DFT results

formula & system & method & electron affinity χ [eV] \\
\hline
WS₂ & free-standing 2D crystal & HSE06@PBE & 3.39 \\